{"compound": "monoclinic hafnium(IV) oxide", "system": "carbon-zirconium pair (CO–ZrHf), charge +1, spin 1/2, on the O site with 3 Hf at a mean 2.08 Å, about C1 symmetry, nucleus: Hf with 7 O at 2.05 to 2.24 Å, 2.99 Å from the atom with the most spin", "method": "DD-PBE0 on HSE06 geometries", "remark": "the isotropic part lacks core polarization", "isotropic ¹⁷⁷Hf hyperfine coupling a [MHz]": 7.74, "axial ¹⁷⁷Hf hyperfine coupling b (A∥ = a + 2b) [MHz]": 1.00}